DFT results

| Formula | Space group | Theory | Result |
|---|---|---|---|
| Y4AuS3 | Cmmm | r²SCAN | Fermi-level DOS projected onto Y 4d orbitals (per eV per Y atom) 0.86; Fermi-level DOS projected onto Au 5d orbitals (per eV per Au atom) 0.071; Fermi-level DOS projected onto S 3p orbitals (per eV per S atom) 0.097 |
| MgPt | Pm-3m | r²SCAN | Fermi-level DOS projected onto Pt 5d orbitals (per eV per Pt atom) 0.43 |
| Ti6CrRu5 | Immm | r²SCAN | Fermi-level DOS projected onto Ti 3d orbitals (per eV per Ti atom) 0.50; Fermi-level DOS projected onto Cr 3d orbitals (per eV per Cr atom) 1.70; Fermi-level DOS projected onto Ru 4d orbitals (per eV per Ru atom) 0.20 |
| SrCaMg2Sn2 | P3m1 | r²SCAN | Fermi-level DOS projected onto Sr 4d orbitals (per eV per Sr atom) 0.12; Fermi-level DOS projected onto Ca 3d orbitals (per eV per Ca atom) 0.091; Fermi-level DOS projected onto Sn 5s orbitals (per eV per Sn atom) 0.003; Fermi-level DOS projected onto Sn 5p orbitals (per eV per Sn atom) 0.073 |
| Ag2AlS3 | Imm2 | r²SCAN | Fermi-level DOS projected onto Ag 4d orbitals (per eV per Ag atom) 0.40; Fermi-level DOS projected onto Al 3p orbitals (per eV per Al atom) 0.031; Fermi-level DOS projected onto S 3p orbitals (per eV per S atom) 0.65 |
| SrCaPd10 | Pmmm | r²SCAN | Fermi-level DOS projected onto Sr 4d orbitals (per eV per Sr atom) 0.19; Fermi-level DOS projected onto Ca 3d orbitals (per eV per Ca atom) 0.14; Fermi-level DOS projected onto Pd 4d orbitals (per eV per Pd atom) 0.90 |
| Ba2SrSi6 | P6/mmm | r²SCAN | Fermi-level DOS projected onto Ba 5d orbitals (per eV per Ba atom) 0.54; Fermi-level DOS projected onto Sr 4d orbitals (per eV per Sr atom) 0.46; Fermi-level DOS projected onto Si 3p orbitals (per eV per Si atom) 0.35 |
| Pd2AgBi2 | Immm | r²SCAN | Fermi-level DOS projected onto Pd 4d orbitals (per eV per Pd atom) 0.26; Fermi-level DOS projected onto Ag 4d orbitals (per eV per Ag atom) 0.054; Fermi-level DOS projected onto Bi 6s orbitals (per eV per Bi atom) 0.048; Fermi-level DOS projected onto Bi 6p orbitals (per eV per Bi atom) 0.57 |
| Zr4V2In3C3 | C2/c | r²SCAN | Fermi-level DOS projected onto Zr 4d orbitals (per eV per Zr atom) 0.48; Fermi-level DOS projected onto V 3d orbitals (per eV per V atom) 1.16; Fermi-level DOS projected onto In 5s orbitals (per eV per In atom) 0.017; Fermi-level DOS projected onto In 5p orbitals (per eV per In atom) 0.13; Fermi-level DOS projected onto C 2p orbitals (per eV per C atom) 0.042 |
| La6Zn2Ga | Fmmm | r²SCAN | Fermi-level DOS projected onto La 5d orbitals (per eV per La atom) 0.70; Fermi-level DOS projected onto La 4f orbitals (per eV per La atom) 0.10; Fermi-level DOS projected onto Zn 3d orbitals (per eV per Zn atom) 0.010; Fermi-level DOS projected onto Ga 4s orbitals (per eV per Ga atom) 0.027; Fermi-level DOS projected onto Ga 4p orbitals (per eV per Ga atom) 0.40 |
| Cu5Ag2 | C2/m | r²SCAN | Fermi-level DOS projected onto Cu 3d orbitals (per eV per Cu atom) 0.095; Fermi-level DOS projected onto Ag 4d orbitals (per eV per Ag atom) 0.047 |
| W3GaAl3Ge2 | C2 | r²SCAN | Fermi-level DOS projected onto W 5d orbitals (per eV per W atom) 0.62; Fermi-level DOS projected onto Ga 4s orbitals (per eV per Ga atom) 0.011; Fermi-level DOS projected onto Ga 4p orbitals (per eV per Ga atom) 0.041; Fermi-level DOS projected onto Al 3p orbitals (per eV per Al atom) 0.076; Fermi-level DOS projected onto Ge 4s orbitals (per eV per Ge atom) 0.014; Fermi-level DOS projected onto Ge 4p orbitals (per eV per Ge atom) 0.041 |
| NiMnTe2 | P21/c | r²SCAN+rVV10 | Fermi-level DOS projected onto Ni 3d orbitals (per eV per Ni atom) 0.56; Fermi-level DOS projected onto Mn 3d orbitals (per eV per Mn atom) 0.20; Fermi-level DOS projected onto Te 5s orbitals (per eV per Te atom) 0.010; Fermi-level DOS projected onto Te 5p orbitals (per eV per Te atom) 0.39 |
| LaCu2Au10 | Fmmm | r²SCAN | Fermi-level DOS projected onto La 5d orbitals (per eV per La atom) 0.59; Fermi-level DOS projected onto La 4f orbitals (per eV per La atom) 0.093; Fermi-level DOS projected onto Cu 3d orbitals (per eV per Cu atom) 0.13; Fermi-level DOS projected onto Au 5d orbitals (per eV per Au atom) 0.082 |
| Tm2Zn17 | P63/mmc | r²SCAN | Fermi-level DOS projected onto Tm 5d orbitals (per eV per Tm atom) 0.75; Fermi-level DOS projected onto Zn 3d orbitals (per eV per Zn atom) 0.006 |
| ZnAl5S8 | F-43m | r²SCAN | Fermi-level DOS projected onto Zn 3d orbitals (per eV per Zn atom) 0.003; Fermi-level DOS projected onto Al 3p orbitals (per eV per Al atom) 0.10; Fermi-level DOS projected onto S 3p orbitals (per eV per S atom) 0.047 |
| Sc4Rh2PtZn | R-3m | r²SCAN | Fermi-level DOS projected onto Sc 3d orbitals (per eV per Sc atom) 0.37; Fermi-level DOS projected onto Rh 4d orbitals (per eV per Rh atom) 0.38; Fermi-level DOS projected onto Pt 5d orbitals (per eV per Pt atom) 0.18; Fermi-level DOS projected onto Zn 3d orbitals (per eV per Zn atom) 0.008 |
| LaNi4Cu8 | I4/mmm | r²SCAN | Fermi-level DOS projected onto La 5d orbitals (per eV per La atom) 0.42; Fermi-level DOS projected onto La 4f orbitals (per eV per La atom) 0.069; Fermi-level DOS projected onto Ni 3d orbitals (per eV per Ni atom) 0.75; Fermi-level DOS projected onto Cu 3d orbitals (per eV per Cu atom) 0.12 |
| Sr2PdPt3As4 | P-4m2 | r²SCAN | Fermi-level DOS projected onto Sr 4d orbitals (per eV per Sr atom) 0.38; Fermi-level DOS projected onto Pd 4d orbitals (per eV per Pd atom) 0.59; Fermi-level DOS projected onto Pt 5d orbitals (per eV per Pt atom) 0.49; Fermi-level DOS projected onto As 4s orbitals (per eV per As atom) 0.076; Fermi-level DOS projected onto As 4p orbitals (per eV per As atom) 0.57 |
| ZrAgAu6 | C2/m | r²SCAN | Fermi-level DOS projected onto Zr 4d orbitals (per eV per Zr atom) 1.17; Fermi-level DOS projected onto Ag 4d orbitals (per eV per Ag atom) 0.047; Fermi-level DOS projected onto Au 5d orbitals (per eV per Au atom) 0.092 |
| Li3Pa3VSe8 | R-3m | r²SCAN | Fermi-level DOS projected onto Pa 6d orbitals (per eV per Pa atom) 0.63; Fermi-level DOS projected onto Pa 5f orbitals (per eV per Pa atom) 1.53; Fermi-level DOS projected onto V 3d orbitals (per eV per V atom) 0.17; Fermi-level DOS projected onto Se 4p orbitals (per eV per Se atom) 0.056 |
| YTiP | P4/nmm | r²SCAN | Fermi-level DOS projected onto Y 4d orbitals (per eV per Y atom) 0.58; Fermi-level DOS projected onto Ti 3d orbitals (per eV per Ti atom) 0.83; Fermi-level DOS projected onto P 3p orbitals (per eV per P atom) 0.039 |
| Cs2MnSe3 | Cmcm | r²SCAN+rVV10 | Fermi-level DOS projected onto Mn 3d orbitals (per eV per Mn atom) 0.11; Fermi-level DOS projected onto Se 4p orbitals (per eV per Se atom) 0.14 |
| Mg5Bi | R32 | r²SCAN | Fermi-level DOS projected onto Bi 6s orbitals (per eV per Bi atom) 0.012; Fermi-level DOS projected onto Bi 6p orbitals (per eV per Bi atom) 0.54 |
| ScMn2Al4 | I4/mmm | r²SCAN | Fermi-level DOS projected onto Sc 3d orbitals (per eV per Sc atom) 0.94; Fermi-level DOS projected onto Mn 3d orbitals (per eV per Mn atom) 0.74; Fermi-level DOS projected onto Al 3p orbitals (per eV per Al atom) 0.22 |
| Ga6AlSn | P4/mmm | r²SCAN | Fermi-level DOS projected onto Ga 4s orbitals (per eV per Ga atom) 0.11; Fermi-level DOS projected onto Ga 4p orbitals (per eV per Ga atom) 0.25; Fermi-level DOS projected onto Al 3p orbitals (per eV per Al atom) 0.21; Fermi-level DOS projected onto Sn 5s orbitals (per eV per Sn atom) 0.069; Fermi-level DOS projected onto Sn 5p orbitals (per eV per Sn atom) 0.36 |
| Th6TcPb2 | P-62m | r²SCAN | Fermi-level DOS projected onto Th 6d orbitals (per eV per Th atom) 0.80; Fermi-level DOS projected onto Th 5f orbitals (per eV per Th atom) 0.26; Fermi-level DOS projected onto Tc 4d orbitals (per eV per Tc atom) 0.40; Fermi-level DOS projected onto Pb 6s orbitals (per eV per Pb atom) 0.022; Fermi-level DOS projected onto Pb 6p orbitals (per eV per Pb atom) 0.43 |
| HfRhAu2 | Cmcm | r²SCAN | Fermi-level DOS projected onto Hf 5d orbitals (per eV per Hf atom) 0.68; Fermi-level DOS projected onto Rh 4d orbitals (per eV per Rh atom) 0.29; Fermi-level DOS projected onto Au 5d orbitals (per eV per Au atom) 0.091 |
| La2Rh3IrGa4 | P-4m2 | r²SCAN | Fermi-level DOS projected onto La 5d orbitals (per eV per La atom) 0.70; Fermi-level DOS projected onto La 4f orbitals (per eV per La atom) 0.073; Fermi-level DOS projected onto Rh 4d orbitals (per eV per Rh atom) 0.25; Fermi-level DOS projected onto Ir 5d orbitals (per eV per Ir atom) 0.25; Fermi-level DOS projected onto Ga 4s orbitals (per eV per Ga atom) 0.050; Fermi-level DOS projected onto Ga 4p orbitals (per eV per Ga atom) 0.31 |
| Zr2CoRh | Pmc21 | r²SCAN | Fermi-level DOS projected onto Zr 4d orbitals (per eV per Zr atom) 0.50; Fermi-level DOS projected onto Co 3d orbitals (per eV per Co atom) 0.34; Fermi-level DOS projected onto Rh 4d orbitals (per eV per Rh atom) 0.16 |
| Mg5ZnAl2 | Cmcm | r²SCAN | Fermi-level DOS projected onto Zn 3d orbitals (per eV per Zn atom) 0.012; Fermi-level DOS projected onto Al 3p orbitals (per eV per Al atom) 0.42 |
| MgPd6Au5 | Immm | r²SCAN | Fermi-level DOS projected onto Pd 4d orbitals (per eV per Pd atom) 0.54; Fermi-level DOS projected onto Au 5d orbitals (per eV per Au atom) 0.16 |